Relaxed structures from a DFT study of the reaction (CH3)2NNH2* → CH3N(CH2)NH2* + H* on Mo(110) precovered with 8.0 Cl per nm²

They can include metastable forms and reference structures, such as a clean host or a free molecule. Learned potentials proposed many of the starting structures, and made any amorphous part.

A slab (Cl9Mo64), relaxed in rev-vdW-DF2 with the first 32 atoms held:
73
Lattice="10.9074 0 0 -3.6358 10.2836 0 0 0 27.5" pbc="T T F"
Mo 0 0 6
Mo 2.727 0 6
Mo 5.454 0 6
Mo 8.181 0 6
Mo -0.909 2.571 6
Mo 1.818 2.571 6
Mo 4.545 2.571 6
Mo 7.272 2.571 6
Mo -1.818 5.142 6
Mo 0.909 5.142 6
Mo 3.636 5.142 6
Mo 6.363 5.142 6
Mo -2.727 7.713 6
Mo 0 7.713 6
Mo 2.727 7.713 6
Mo 5.454 7.713 6
Mo 0.909 1.285 8.226
Mo 3.636 1.285 8.226
Mo 6.363 1.285 8.226
Mo 9.089 1.285 8.226
Mo 0 3.856 8.226
Mo 2.727 3.856 8.226
Mo 5.454 3.856 8.226
Mo 8.181 3.856 8.226
Mo -0.909 6.427 8.226
Mo 1.818 6.427 8.226
Mo 4.545 6.427 8.226
Mo 7.272 6.427 8.226
Mo -1.818 8.998 8.226
Mo 0.909 8.998 8.226
Mo 3.636 8.998 8.226
Mo 6.363 8.998 8.226
Mo 2.721 0.006 10.448
Mo 5.46 0 10.447
Mo 7.273 2.587 10.432
Mo 6.374 5.131 10.431
Mo 0.892 5.163 10.419
Mo -2.719 7.699 10.446
Mo 0 0.009 10.498
Mo 8.17 0.003 10.473
Mo -0.906 2.565 10.451
Mo 1.823 2.559 10.507
Mo 4.544 2.572 10.452
Mo 3.639 5.142 10.464
Mo -1.809 5.155 10.506
Mo -0.012 7.699 10.463
Mo 2.722 7.721 10.469
Mo 5.429 7.727 10.483
Mo 2.685 3.922 12.546
Mo 0.938 9.055 12.532
Mo 6.357 1.237 12.565
Mo 0.892 1.301 12.649
Mo 8.163 3.789 12.558
Mo 4.615 6.385 12.552
Mo 6.385 8.942 12.555
Mo 3.657 1.305 12.73
Mo 8.99 1.314 12.672
Mo 5.452 3.833 12.683
Mo 0.029 3.889 12.676
Mo 1.827 6.438 12.679
Mo -0.881 6.458 12.654
Mo 7.184 6.451 12.689
Mo -1.806 9.017 12.652
Mo 3.58 8.992 12.928
Cl 2.156 0.338 14.596
Cl -0.43 2.299 14.573
Cl 3.858 3.178 14.582
Cl 7.033 4.533 14.605
Cl 0.377 5.541 14.616
Cl 3.439 7.036 14.603
Cl -2.247 7.378 14.567
Cl 5.342 9.75 14.619
Cl 2.034 10.139 14.614
